Calculated properties

We ran LDA on MgY2Pt3Ge4 (P-4m2, No. 115) and found that its DOS within ~0.4 eV of EF is 0.349 states/eV per atom.